DFT results

We ran rev-vdW-DF2 on solid Be4(NO3)6O (molecular crystal, space group Pa-3, 8 formula units per primitive cell) (remark: this method missed its lab check on differences between like compounds; this functional's sublimation energies depend on the pseudopotentials) and found that its static-lattice sublimation energy is 124.2 kJ/mol, its enthalpy of sublimation at 298 K is 119.3 kJ/mol, its intermolecular cohesive energy (molecules fixed in their crystal conformation) is 131.6 kJ/mol and its conformational energy change from the in-crystal to the relaxed gas-phase geometry is -7.4 kJ/mol.